{"compound": "amorphous Ga-Zn oxide (Ga:Zn = 5:1)", "system": "Ga atom (bonded to 4 O; 3.03 Å from the defect) at an O vacancy holding one H (charge +1; as H on metal; the missing O was bonded to 3 Ga; nearest metals Ga at 1.8 Å, Ga at 1.8 Å, Ga at 2.0 Å, Zn at 2.9 Å and Ga at 3.0 Å)", "method": "LAK on r²SCAN geometries", "remark": "such values missed their lab check; a learned potential made the glass", "quadrupole coupling C_Q of ⁷¹Ga [MHz]": 18.6}
{"compound": "rutile GeO2", "space_group": "P42/mnm", "system": "Sc on Ge's site, charge 0, spin 1/2, about Cs symmetry, nucleus: Ge with 6 O at 1.81 to 1.95 Å, 1.95 Å from the atom with the most spin", "method": "DD-PBE0 on HSE06 geometries", "quadrupole coupling eQVzz/h of ⁷³Ge [MHz]": 25.4, "net spin on the atom (in its Voronoi cell) [electrons]": -0.008}
{"compound": "amorphous phase of TeO2", "system": "reaction Te-O + NH3 → Te-NH2 + H-O of one molecule with one Te-O bond, one bond selected for low E_TS, r = 1.95 Å, CN(attacked Te) = 4 O, CN(leaving O) = 2 Te, θ(Te–O–Te) = 134°", "method": "r²SCAN on r²SCAN+rVV10 geometries", "remark": "not checked against measurements; a learned potential made the glass", "energy of the molecule beside the bond before it reacts (relative to the free gas and the empty glass) [eV]": 0.34}
{"compound": "Si2H6 adsorbed on the Ru(0001) surface precovered with 11.8 × 10^14 F atoms/cm²", "system": "surface cell area 1.02 nm²", "method": "rev-vdW-DF2", "remark": "this method missed its lab check on clean surfaces; it may split as it lands", "adsorption energy (negative if bound) [eV]": -1.57}
{"compound": "isolated Pt adatom on clean wurtzite ZnO(10-10)", "method": "r²SCAN+rVV10", "remark": "this method missed its lab check on metal adatoms; one such structure, met by chance", "adsorption energy from the free atom, once it has entered or rearranged the surface [eV]": -3.584}
{"compound": "clean GaAs(110) slab", "system": "Ti atom (in Cl3Ti; bonded to 3 Cl, and to As of the surface) of the adsorbed product of the step TiCl4 → TiCl3* + Cl*, areal coverage of 0.74 per square nanometer", "method": "HSE06 ΔSCF on r²SCAN+rVV10 geometries", "remark": "its lab check passed, but had no case like this; its calibration, in a metal, may not carry over; the product may have lower forms; less sure, as electrons probably drifted into a level that the hole pulls down; less sure for a transition metal in a compound", "core-level Ti 2p3/2 binding energy (from the vacuum level of the adsorbate-free surface, calibrated to one measured line) [eV]": 461.42}
{"compound": "α-Al2O3", "system": "Ni_Al center, charge -1, spin 1, about C3 symmetry, nucleus: Al with 6 O at 1.81 to 1.99 Å, 3.21 Å from the atom with the most spin, mean of 3 alike", "method": "HSE06 hybrid DFT", "quadrupole coupling eQVzz/h of ²⁷Al [MHz]": -3.85, "field-gradient asymmetry η": 0.70, "net spin on the atom (in its Voronoi cell) [electrons]": 0.001}
{"compound": "4H-SiC", "system": "vanadium on the silicon site neighboring a missing silicon atom, 4H polytype, charge -1, spin 1, on the hexagonal site of Si and the quasi-cubic site of Si, about Cs symmetry, nucleus: C with 3 Si at 1.84 Å, with the most spin", "method": "HSE06 hybrid DFT", "isotropic ¹³C hyperfine coupling a [MHz]": 66.8, "axial ¹³C hyperfine coupling b (A∥ = a + 2b) [MHz]": 26.4, "net spin on the atom (in its Voronoi cell) [electrons]": 0.605, "net s spin on the atom (in its PAW sphere) [electrons]": 0.029, "net p spin on the atom (in its PAW sphere) [electrons]": 0.301}
{"compound": "Ga2O3 (amorphous)", "system": "Ga atom (bonded to 4 O; to 5 O without the defect; 2.33 Å from the defect) at an O vacancy (charge 0; the missing O was bonded to 3 Ga; nearest metals Ga at 1.4 Å, Ga at 1.7 Å, Ga at 2.3 Å, Ga at 3.0 Å and Ga at 3.6 Å)", "method": "r2SCAN meta-GGA", "remark": "such values missed their lab check; a learned potential made the glass", "quadrupole coupling C_Q of ⁷¹Ga [MHz]": 14.1, "field-gradient asymmetry η": 0.84}
{"compound": "reaction Rh(MeCp)* → Rh(cyclo[C(CH2)CHCHCHCH])* + H* on Rh(211) precovered with 5.6 O per nm²", "system": "surface cell area 1.07 nm²", "method": "rev-vdW-DF2", "remark": "the search may have missed a lower arrangement of the layer", "C-H distance in the transition state (breaking bond) [Å]": 1.55, "magnitude of the transition state's imaginary frequency (rigid slab) [cm-1]": 628, "net Bader charge on the adsorbate in the transition state [e]": 0.37, "zero-point correction to the forward barrier [eV]": -0.15}
{"compound": "[Al(CH3CH(CH2)CH3)2(Me-amd)] adsorbed on a (110)-oriented NiAl substrate with a mixed Al/Ni terminating layer", "system": "Me-amd: N,N'-dimethylacetamidinate", "method": "optB88-vdW//rev-vdW-DF2", "remark": "the same calculation in rev-vdW-DF2 missed its lab check on binding energies", "harmonic free energy of adsorption at 10 Pa (200 °C) [eV]": 0.01, "harmonic free energy of adsorption at 10 Pa (300 °C) [eV]": 0.35}
{"compound": "the aqueous equilibrium [Pt(C2H7NO)(H2O)2]²⁺ ⇌ [Pt(C2H6NO)(H2O)2]⁺ + H⁺", "system": "ligand, in any protonation state: ethanolamine", "method": "PBE0-D3(BJ)/SMD//B3LYP-D4 with no outer waters and a literature proton hydration energy", "remark": "the same calculation in ωB97M-V/SMD missed its lab check; the method's mean absolute error on like measurements is 4.1 log units", "pKa at 25 °C": 0.0}
{"compound": "In-Ga-O in the amorphous phase (In:Ga at. ratio 2:1)", "system": "O atom (bonded to 1 In and 2 Ga; 2.53 Å from the defect) at an O vacancy (charge +2; the missing O was bonded to 3 In and 1 Ga; nearest metals Ga at 1.8 Å, In at 2.1 Å, In at 2.1 Å, In at 2.6 Å and Ga at 3.8 Å)", "method": "r2SCAN meta-GGA", "remark": "not checked against measurements; a learned potential made the glass; includes a lasting rearrangement of the glass; without the cell's charged background, about 0.2 eV higher per unit of positive charge; with the core hole its sign may differ", "initial-state O 1s binding-energy shift (relative to its element's mean in the defect-free film) [eV]": 0.22, "initial-state O 1s binding-energy shift (relative to the same atom without the defect) [eV]": 0.34}
{"compound": "gas-phase oxidative addition Rh(hfac)(CO) + HCl → RhH(hfac)Cl(CO), hfac = 1,1,1,5,5,5-hexafluoropentane-2,4-dionate", "system": "hfac: hexafluoroacetylacetonate", "method": "ωB97X-D3(BJ)", "reaction entropy at 298 K and 1 bar [J/(mol K)]": -144.1, "zero-point contribution to the reaction enthalpy [kJ/mol]": 9.3}
{"compound": "stibnite Sb2S3", "space_group": "Pnma", "system": "H on S's site, on the 4c site with 3 Sb neighbours at a mean 2.75 Å", "method": "HSE06 hybrid DFT", "remark": "this method missed its lab check", "highest stable charge [e]": 1, "lowest stable charge [e]": -1}
{"compound": "alpha-cristobalite SiO2 (101) surface carrying 4.9 × 10¹⁴ single silanols/cm²", "system": "band of the antisymmetric C-H stretch of CH2 bonded to C and Ru (2 modes per cell) at the reacting site after the step O-H* + Ru(EtCp)(dmpd) → O-Ru(dmpd)* + EtCpH (dmpd = 2,4-dimethylpentadienyl), cell area 1.6 nm²", "method": "rev-vdW-DF2", "remark": "such values missed their lab check in r2SCAN+rVV10; the product may have lower forms", "harmonic wavenumber (intensity-weighted mean) [cm-1]": 3064}
{"compound": "cleavage of the In–P bond by aqueous OH⁻ in the In(OH)2(H2O)-PH2 cluster model of InP", "system": "no further explicit waters, etchant at 1 mol/L, hydrolysis", "method": "LC-ωPBE-D3(BJ)/SMD//B3LYP-D4", "remark": "this method missed its lab check; the change with temperature is unreliable; the metal has fewer neighbors than in many solids, so may react far more easily than its film; the metal may hold too few waters; with so few waters the barrier may be far off; ωB97M-V's barriers on metals are below measured ones", "log10 of the Eyring rate per bond in s⁻¹ (80 °C, 1 mol/L of etchant)": -2.8}
{"compound": "β-Si3N4(0001) with 6.0 NH2 and 6.0 NH per nm²", "system": "etch step (*N)2SnF2 + HF(g) → (*N)SnF3···*NH (HF adding across the Sn-N back bond; once the site has reacted with 1 HF; Sn in place of the reacting Si atom; the site also has a dative bond to *NH2), 1.50 nm² cell", "method": "transition-state theory on r²SCAN+rVV10", "remark": "this method missed its lab check on barriers", "log10 of the rate of crossing the barrier in s⁻¹ (from the gas at 1 Torr, per free site, 600 °C)": 4.8, "log10 of the rate constant of crossing the barrier in s⁻¹ (from the adsorbed state, 25 °C)": 5.8, "log10 of the rate constant of crossing the barrier in s⁻¹ (from the adsorbed state, 250 °C)": 8.6, "log10 of the rate constant of crossing the barrier in s⁻¹ (from the adsorbed state, 600 °C)": 10.2}
{"compound": "monoclinic HfO2", "space_group": "P21/c", "system": "F on O's site next to Nb on Hf's site, charge -1, spin 1/2, on the O site with 3 Hf at a mean 2.08 Å, about C1 symmetry", "method": "DD-PBE0 on HSE06 geometries", "remark": "this charge is never the stable one", "net spin on all the F atoms [electrons]": 0.02, "net spin on all the Hf atoms [electrons]": -0.11, "net spin on all the Nb atoms [electrons]": 0.95, "net spin on all the O atoms [electrons]": 0.14}
{"compound": "monoclinic (P21/c) HfO2 with Y on 6.25% of the cation sites, Ce on 3.12% of the cation sites and compensating vacancies on 1.56% of the O sites", "system": "stress-free, one quasi-random Hf29Y2CeO63 cell", "method": "DFT-LDA", "remark": "not checked against measurements", "mean optical permittivity": 5.02}
{"compound": "gas-phase silylation Co(tmeda)Cl2 + SiHCl3 → Co(SiCl3)(tmeda)Cl + HCl", "system": "tmeda: tetramethylethylenediamine", "method": "ωB97X-D3(BJ)", "reaction entropy at 298 K and 1 bar [J/(mol K)]": -22.0, "zero-point contribution to the reaction enthalpy [kJ/mol]": -6.4}
{"compound": "NbSi2", "space_group": "P6222", "system": "Co_Si center, chemical-potential range limited by precipitation of the pure elements or by vacancies forming spontaneously, without other compounds as competing phases", "method": "optB86b-vdW on r²SCAN geometries", "remark": "not checked against measurements", "solution energy (Nb-rich, Co from bulk Co) [eV]": 0.59, "solution energy (Si-rich, Co from bulk Co) [eV]": 1.39}
{"compound": "α-GaN", "system": "nearest-neighbor B_Ga–Cd_Ga pair, defect charge -1, C1 point symmetry", "method": "r2SCAN meta-GGA", "bond length B-N (the shortest at the defect) [Å]": 1.573, "net spin moment [μB]": 0}
{"compound": "cubic diamond (C)", "system": "nearest-neighbor B_C–S_C pair, most stable configuration of each charge state", "method": "r2SCAN meta-GGA", "relaxation volume (charge +1, Fermi level at the valence band top) [Å³]": 9.0, "relaxation volume (charge +1, Fermi level at the conduction band bottom) [Å³]": 9.8, "slope of the formation energy with tensile biaxial strain in the (001) plane (charge +1, Fermi level at the valence band top) [meV/%]": -451, "slope of the formation energy with tensile strain under uniaxial stress along [110] (charge +1, Fermi level at the valence band top, minimum over orientations) [meV/%]": -228, "slope of the formation energy with tensile strain under uniaxial stress along [110] (charge +1, Fermi level at the valence band top, maximum over orientations) [meV/%]": -217}